Computed values

a free-standing (101) film of 3 cation layers cut from tetragonal (P42/nmc) Hf0.5Zr0.5O2 (indexed on a 3.6 × 3.6 × 5.2 Å cell, Hf and Zr in alternate planes, with 4 × (O replaced by 2 F) on each face per 45 Å² cell) was studied in one-shot HSE06 on r2SCAN+rVV10 orbitals and geometries (remark: not checked against measurements), where its energy of the parent bulk crystal relative to the bulk monoclinic (P21/c) phase equals 125.9 meV per cation.

Within PBEsol on r2SCAN+rVV10 geometries, a free-standing (011) film of 7 cation layers cut from polar orthorhombic (Pca21) ZrO2 (polar axis c, bare) (remark: not checked against measurements) is found to have an energy of the parent bulk crystal relative to the bulk monoclinic (P21/c) phase of 52.3 meV per cation.

a substrate-free HfO2 film 12 cation layers thick, cut parallel to the (110) plane of the tetragonal P42/nmc crystal (clean slab, indexed to a 3.6 × 3.6 × 5.2 Å bulk cell) was studied in one-shot HSE06 on r2SCAN+rVV10 orbitals and geometries (remark: not checked against measurements), where its energy of the parent bulk crystal relative to the bulk monoclinic (P21/c) phase equals 155.5 meV per cation.